Simulation summary

With PBEsol ΔSCF on HSE06 geometries, we obtain for a Si atom (bonded to 3 O at 1.60 to 1.65 Å and 1 Si at 2.31 Å; 1.3 Å from the defect's centre; 2.1 Å into the amorphous SiO2 from the interface) at an O vacancy (charge 0; 2.5 Å into the amorphous SiO2 from the interface) in a stack of (110)Si/SiO2 structure (remark: atoms' shifts narrowly missed their lab check; one small model of the interface; the frozen core made Si's shifts 12% too large in test molecules) a Si 2p core-level shift relative to the same atom in the defect-free structure of -0.72 eV, a Si 2p initial-state shift referenced to the same atom without the defect of -0.32 eV and a core-hole screening contribution to the Si 2p shift with respect to the same atom in the absence of the defect of -0.40 eV.
With r²SCAN ΔSCF, we obtain for Bi on Si's site next to C on Si's site in diamond cubic Si (Fd-3m) (charge +1, atom: Si with 1 C at 1.99 Å and 3 Si at 2.38 to 2.41 Å, 2.0 Å from the defect) (remark: such values missed their lab check; one k-point can split like atoms by about 0.3 eV; the frozen core may make Si's shifts 10 to 20% too large) a Si 2p core-level binding energy shift from the defect-free crystal of 0.89 eV, an initial-state contribution to the Si 2p core-level shift relative to the perfect crystal of 0.86 eV and a final-state contribution to the Si 2p core-level shift relative to the perfect crystal of 0.03 eV.